Simulation summary

[r2SCAN molecular dynamics] α-cristobalite SiO2(101) with 4.9 single silanols per nm², then modified (added HF: 1.2 per nm²), recoil ejection of H2O from the surface, kick along the outward normal to the group H2O as a whole, which has no covalent bonds to the surface and whose H lies 0.12 Å below the highest atom, 1.63 nm² cell at 0 K, one trajectory after a recoil of 0.8522 eV (remark: may be off, as the trajectory didn't conserve energy well): magnetic moment within the H2O's atomic spheres (at 17.8 fs) = 0.00 μB, magnetic moment within the H2O's atomic spheres (at 37.3 fs) = 0.00 μB, magnetic moment within the H2O's atomic spheres (at 59.8 fs) = 0.00 μB, magnetic moment within the H2O's atomic spheres (at 88.3 fs) = 0.00 μB